{"formula": "MgBe5P4", "sg": "P2/m, No. 10", "xc": "DFT-r2SCAN", "net spin moment [Bohr magnetons per atom]": 0.0}
{"formula": "Pt3Se2", "sg": "Pnnm, No. 58", "xc": "r²SCAN+rVV10", "net spin moment [Bohr magnetons per atom]": 0.0}
{"formula": "CoSbF6", "sg": "P4/mmm, No. 123", "xc": "r²SCAN+U+rVV10", "net spin moment [Bohr magnetons per atom]": 0.0}
{"formula": "Na17Nd11Bi8O36", "sg": "Cm", "xc": "r²SCAN+rVV10", "remark": "4f moments left out", "net spin moment [Bohr magnetons per atom]": 0.0}
{"formula": "CuHfTaTe5", "sg": "R3m, No. 160", "xc": "r²SCAN+rVV10", "remark": "the magnetic order is undecided", "net spin moment [Bohr magnetons per atom]": 0.0}
{"formula": "Ag2AlBO4", "sg": "P-42m, No. 111", "xc": "DFT-r2SCAN", "net spin moment [Bohr magnetons per atom]": 0.0}
{"formula": "LaTaReO6", "sg": "P-4n2", "xc": "DFT-r2SCAN", "net spin moment [Bohr magnetons per atom]": 0.0}
{"formula": "KCu2Cl4F", "sg": "P2_1/c, No. 14", "xc": "DFT-r2SCAN", "net spin moment [Bohr magnetons per atom]": 0.0}
{"formula": "Ni5B3", "sg": "C2, No. 5", "xc": "DFT-r2SCAN", "net spin moment [Bohr magnetons per atom]": 0.0}
{"formula": "SrMgFe4O8", "sg": "P6_3/mcm, No. 193", "xc": "DFT-HSE06", "net spin moment [Bohr magnetons per atom]": 0.0}
{"formula": "MgBe8C3N2", "sg": "P-3m1, No. 164", "xc": "r²SCAN+rVV10", "net spin moment [Bohr magnetons per atom]": 0.0}
{"formula": "VSI", "sg": "P2_1/m, No. 11", "xc": "r²SCAN+rVV10", "remark": "the magnetic order is undecided", "net spin moment [Bohr magnetons per atom]": 0.7}
{"formula": "AlHf2O3", "sg": "P-1, No. 2", "xc": "DFT-r2SCAN", "net spin moment [Bohr magnetons per atom]": 0.0}
{"formula": "In4Sb3As", "sg": "P-43m, No. 215", "xc": "HSE06+D3", "net spin moment [Bohr magnetons per atom]": 0.0}
{"formula": "LaCo2F7", "sg": "Cm, No. 8", "xc": "r²SCAN+U", "remark": "the magnetic order is undecided", "net spin moment [Bohr magnetons per atom]": 0.6}
{"formula": "Fe5Ni5Si6", "sg": "Amm2", "xc": "DFT-PBEsol", "net spin moment [Bohr magnetons per atom]": 0.0}
{"formula": "Ag4NiTe4", "sg": "Pca2_1, No. 29", "xc": "r²SCAN+rVV10", "net spin moment [Bohr magnetons per atom]": 0.0}
{"formula": "Pt2TeSe4", "sg": "Fd-3m, No. 227", "xc": "r²SCAN+rVV10", "net spin moment [Bohr magnetons per atom]": 0.0}
{"formula": "SrZr(BO3)2", "sg": "P63/m", "xc": "DFT-r2SCAN", "net spin moment [Bohr magnetons per atom]": 0.0}
{"formula": "Ni2GeTe5", "sg": "P-3m1, No. 164", "xc": "r²SCAN+rVV10", "net spin moment [Bohr magnetons per atom]": 0.0}
{"formula": "CoGaTaS5", "sg": "P2_1/m, No. 11", "xc": "r²SCAN+rVV10", "net spin moment [Bohr magnetons per atom]": 0.0}
{"formula": "Co2TaGe", "sg": "P63/mmc", "xc": "DFT-r2SCAN", "net spin moment [Bohr magnetons per atom]": 0.0}
{"formula": "Mn2FeMoO6", "sg": "P1, No. 1", "xc": "r²SCAN+U", "net spin moment [Bohr magnetons per atom]": 0.6}
{"formula": "Al6B", "sg": "R-3, No. 148", "xc": "DFT-r2SCAN", "net spin moment [Bohr magnetons per atom]": 0.0}
{"formula": "Ga4Ge3", "sg": "P63/m", "xc": "DFT-r2SCAN", "net spin moment [Bohr magnetons per atom]": 0.0}
{"formula": "ErNi2ScO5", "sg": "P2_1/c, No. 14", "xc": "r²SCAN+U", "remark": "4f moments left out", "net spin moment [Bohr magnetons per atom]": 0.0}
{"formula": "Ca4Y4Mn2Fe3Zr3O24", "sg": "Cc, No. 9", "xc": "DFT-r2SCAN", "net spin moment [Bohr magnetons per atom]": 0.0}
{"formula": "V3Tc2C3", "sg": "I4/mmm, No. 139", "xc": "DFT-r2SCAN", "net spin moment [Bohr magnetons per atom]": 0.0}
{"formula": "RuWO4N", "sg": "C2/c", "xc": "r²SCAN+rVV10", "net spin moment [Bohr magnetons per atom]": 0.0}
{"formula": "Ta3O4N", "sg": "P-1, No. 2", "xc": "DFT-r2SCAN", "remark": "the magnetic order is undecided", "net spin moment [Bohr magnetons per atom]": 0.0}
{"formula": "ZrOsB2", "sg": "Pnma", "xc": "DFT-r2SCAN", "net spin moment [Bohr magnetons per atom]": 0.0}
{"formula": "Co2TaO5", "sg": "P-1, No. 2", "xc": "DFT-HSE06", "net spin moment [Bohr magnetons per atom]": 0.0}